We ran DFT-r2SCAN on luzonite AlGa<sub>3</sub>As<sub>4</sub> (#215) (remark: doubtful: it includes the strain energy of another functional's geometry) and found that its E<sub>mix</sub> (ref. GaAs and AlAs, both F-43m) is 2.630 meV per atom.